Task: estimate the mBEEF result for trigonal VPt4Si5 (P3m1).
Answer: DOS near EF (about ±0.2 eV) 0.342 states/eV per atom

When unstrained MnAl (τ, P4/mmm) is measured, the ordered moment is 1.94 μB (for Mn).
Task: estimate the HSE06 result for cubic manganese aluminum (Pm-3m) (+2.4% biaxial strain in the (001) plane, other dimensions held).
Answer: DOS near EF (about ±0.2 eV) 0.317 states/eV per atom, spin polarisation in the vicinity of the Fermi level -55.63 % and maximum local spin moment 3.987 Bohr magnetons

Task: estimate the rSCAN result for CeRhIn (P-62m).
Answer: DOS near EF (about ±0.2 eV) 1.373 states/eV per atom

Q: What does BEEF-vdW give for monoclinic BiTeSe3 (P21/m)?
A: The DOS near EF (about ±0.2 eV) is 0.430 states/eV per atom.

Task: estimate the rMGGAC result for ZnGa3 (P4/mmm) (+1.5% uniaxial strain along [110]) (remark: doubtful: the run may have ended in a false, metastable or unconverged electronic or spin state).
Answer: DOS near EF (about ±0.2 eV) 0.371 states/eV per atom and mean Fermi speed 12.66 10⁵ m/s

Task: estimate the PBEsol result for orthorhombic ordered HfSi1.5Ge0.5 (Amm2).
Answer: DOS near EF (about ±0.2 eV) 0.246 states/eV per atom

Q: What does TM give for cubic Ba2FePbO6 (Fm-3m) (remark: not the ground state)?
A: The DOS near EF (about ±0.2 eV) is 0.105 states/eV per atom, the spin polarisation in the vicinity of the Fermi level is -14.50 % and the maximum local spin moment is 2.774 Bohr magnetons.

Q: What does r2SCAN+SOC give for orthorhombic Au2Ag6Bi (Immm) (remark: doubtful)?
A: The DOS near EF (about ±0.2 eV) is 0.252 states/eV per atom.